We ran r2SCAN-D4//ωB97X-D3(BJ) on the gas-phase dissociative ionization e⁻ + SnMe3(OCH2CF3) → SnMe2(OCH2CF3)⁺ + CH3 + 2 e⁻ (remark: not checked against measurements) and found that its thermochemical threshold energy at 0 K is 9.24 eV.
We ran ωB97M-V//ωB97X-D3(BJ) on the gas-phase dissociative ionization e⁻ + Te(tBu)F → TeF + tBu⁺ + 2 e⁻ (remark: not checked against measurements) and found that its thermochemical threshold energy at 0 K is 8.71 eV.
We ran CCSD(T)//ωB97X-D3(BJ) on the gas-phase DEA reaction RuF3Cl + e⁻ → RuF2Cl + F⁻ (remark: not checked against measurements; some of this molecule's thresholds have a large triples correction; a ground state's spin is unsure) and found that its thermochemical threshold energy at 0 K is -0.18 eV.
We ran CCSD(T)//ωB97X-D3(BJ) on the Br⁻ + AlH2⁺ ion-pair channel of gas-phase AlH2Br under electron impact (remark: not checked against measurements) and found that its thermochemical threshold energy at 0 K is 8.26 eV.
When the gas-phase dissociative ionization e⁻ + LaCl2(OiPr) → LaCl(OiPr) + Cl⁺ + 2 e⁻ is calculated with B2GP-PLYP-D3(BJ)//ωB97X-D3(BJ) (remark: not checked against measurements), the thermochemical threshold energy at 0 K is 18.11 eV.
When the gas-phase dissociative ionization e⁻ + Y(OMe) → Y⁺ + OCH3 + 2 e⁻ is calculated with PBE0-D3(BJ)//ωB97X-D3(BJ) (remark: not checked against measurements; a ground state's spin is unsure), the thermochemical threshold energy at 0 K is 11.18 eV.
We ran ωB97M-V//ωB97X-D3(BJ) on the gas-phase dissociative ionization e⁻ + Co(allyl)(CO)3 → Co(CO)3 + allyl⁺ + 2 e⁻ (remark: not checked against measurements; the double hybrid and the other functionals disagree) and found that its thermochemical threshold energy at 0 K is 10.12 eV.
When dissociative electron attachment to gas-phase GeH2(CF3) producing GeH2⁻ and CF3 is calculated with PBE0-D3(BJ)//ωB97X-D3(BJ) (remark: not checked against measurements), the thermochemical threshold energy at 0 K is 0.91 eV.
We ran ωB97M-V//ωB97X-D3(BJ) on dissociative electron attachment to gas-phase BH(OH2) producing BH⁻ and H2O (remark: not checked against measurements; a structure keeps a stray imaginary mode; the neutral has a lower form) and found that its thermochemical threshold energy at 0 K is 0.21 eV.
We ran CCSD(T)//ωB97X-D3(BJ) on the gas-phase DI channel e⁻ + NbF2 → 2e⁻ + NbF⁺ + F (remark: not checked against measurements) and found that its thermochemical threshold energy at 0 K is 14.11 eV.
When the gas-phase dissociative electron attachment e⁻ + SiBr(NMe2)3 → Si(NMe2)3 + Br⁻ is calculated with B2GP-PLYP-D3(BJ)//ωB97X-D3(BJ) (remark: not checked against measurements), the thermochemical threshold energy at 0 K is 1.13 eV.
When the gas-phase DI channel e⁻ + Si2H5Cl → 2e⁻ + Si2H5⁺ + Cl (parent molecule: chlorodisilane) is calculated with ωB97M-V//ωB97X-D3(BJ) (remark: not checked against measurements), the thermochemical threshold energy at 0 K is 12.08 eV.
When the gas-phase dissociative electron attachment e⁻ + GeMe3(NCO) → GeMe3⁻ + NCO is calculated with r2SCAN-D4//ωB97X-D3(BJ) (remark: not checked against measurements), the thermochemical threshold energy at 0 K is 3.24 eV.
We ran ωB97M-V//ωB97X-D3(BJ) on the gas-phase ion-pair formation e⁻ + Mo(MeCp)(CO) → Mo(CO)⁺ + MeCp⁻ + e⁻ (remark: not checked against measurements; a ground state's spin is unsure) and found that its thermochemical threshold energy at 0 K is 8.62 eV.
When the gas-phase dissociative electron attachment e⁻ + AlMe2(iBu) → AlMe(iBu) + CH3⁻ is calculated with r2SCAN-D4//ωB97X-D3(BJ) (remark: not checked against measurements), the thermochemical threshold energy at 0 K is 3.37 eV.
When the gas-phase dissociative electron attachment e⁻ + MoCp(CO) → Mo(CO)⁻ + Cp is calculated with PBE0-D3(BJ)//ωB97X-D3(BJ) (remark: not checked against measurements; a ground state's spin is unsure), the thermochemical threshold energy at 0 K is 3.24 eV.
We ran r2SCAN-D4//ωB97X-D3(BJ) on the gas-phase DEA reaction MoH(CO)3 + e⁻ → Mo(CO)3 + H⁻ (remark: not checked against measurements) and found that its thermochemical threshold energy at 0 K is 1.04 eV.
We ran CCSD(T)//ωB97X-D3(BJ) on the gas-phase dissociative electron attachment e⁻ + AlMe(NMe2) → Al(NMe2) + CH3⁻ (remark: not checked against measurements) and found that its thermochemical threshold energy at 0 K is 1.58 eV.
When the dissociative ionization channel e⁻ + V(SiH3)3 → V(SiH3)2⁺ + SiH3 + 2e⁻ (gas phase, rearranged cation) is calculated with ωB97M-V//ωB97X-D3(BJ) (remark: not checked against measurements), the thermochemical threshold energy at 0 K is 7.42 eV.
When the gas-phase dissociative electron attachment e⁻ + MoSCl4 → MoCl4 + S⁻ is calculated with ωB97M-V//ωB97X-D3(BJ) (remark: not checked against measurements; unsure, as CCSD(T) disagrees), the thermochemical threshold energy at 0 K is 0.30 eV.
When the gas-phase dissociative ionization e⁻ + GeMe3(NMe2) → GeMe3⁺ + NMe2 + 2 e⁻ is calculated with B2GP-PLYP-D3(BJ)//ωB97X-D3(BJ) (remark: not checked against measurements), the thermochemical threshold energy at 0 K is 9.54 eV.
When the electron-induced cleavage of a free Te(NH2)2 molecule into neutral Te(NH2), the NH2⁺ fragment ion and 2 outgoing electrons is calculated with r2SCAN-D4//ωB97X-D3(BJ) (remark: not checked against measurements), the thermochemical threshold energy at 0 K is 13.21 eV.
When the gas-phase dissociative electron attachment e⁻ + PHF2 → PHF⁻ + F is calculated with B2GP-PLYP-D3(BJ)//ωB97X-D3(BJ) (remark: not checked against measurements), the thermochemical threshold energy at 0 K is 4.20 eV.
We ran r2SCAN-D4//ωB97X-D3(BJ) on the gas-phase dissociative ionization e⁻ + SMe → H2CS + H⁺ + 2 e⁻ (parent molecule: methanethiyl radical) (remark: not checked against measurements) and found that its thermochemical threshold energy at 0 K is 15.95 eV.
When the gas-phase DEA reaction TaO(OH) + e⁻ → Ta(OH) + O⁻ is calculated with ωB97M-V//ωB97X-D3(BJ) (remark: not checked against measurements; spin-contaminated), the thermochemical threshold energy at 0 K is 6.52 eV.
We ran B2GP-PLYP-D3(BJ)//ωB97X-D3(BJ) on the gas-phase dissociative ionization e⁻ + SiH2(OMe) → SiH(OMe)⁺ + H + 2 e⁻ (remark: not checked against measurements) and found that its thermochemical threshold energy at 0 K is 10.59 eV.
When the gas-phase dissociative electron attachment e⁻ + HfCl2(OtBu) → HfCl2 + OtBu⁻ is calculated with r2SCAN-D4//ωB97X-D3(BJ) (remark: not checked against measurements), the thermochemical threshold energy at 0 K is 3.76 eV.
When the gas-phase DEA reaction CrOF4 + e⁻ → CrOF3 + F⁻ is calculated with r2SCAN-D4//ωB97X-D3(BJ) (remark: not checked against measurements; the double hybrid and the other functionals disagree), the thermochemical threshold energy at 0 K is -0.89 eV.
We ran B2GP-PLYP-D3(BJ)//ωB97X-D3(BJ) on the gas-phase dissociative ionization e⁻ + RuCl(CO)4 → RuCl(CO)3 + CO⁺ + 2 e⁻ (remark: not checked against measurements) and found that its thermochemical threshold energy at 0 K is 15.20 eV.
When the electron-induced cleavage of a free Co(SiH3)(CO)3 molecule into neutral Co(CO)3, the SiH3⁺ fragment ion and 2 outgoing electrons is calculated with PBE0-D3(BJ)//ωB97X-D3(BJ) (remark: not checked against measurements; the double hybrid and the other functionals disagree), the thermochemical threshold energy at 0 K is 10.18 eV.
When the gas-phase dissociative ionization e⁻ + GaMe(SMe) → GaMe + SMe⁺ + 2 e⁻ is calculated with ωB97M-V//ωB97X-D3(BJ) (remark: not checked against measurements), the thermochemical threshold energy at 0 K is 10.93 eV.
We ran B2GP-PLYP-D3(BJ)//ωB97X-D3(BJ) on the gas-phase DEA reaction RuOBr + e⁻ → RuO + Br⁻ (remark: not checked against measurements; a ground state's spin is unsure) and found that its thermochemical threshold energy at 0 K is -0.13 eV.